Simulation summary

DFT (r2SCAN) predicts that YScIr4 in F-43m has a volume of 17.2 A^3/atom.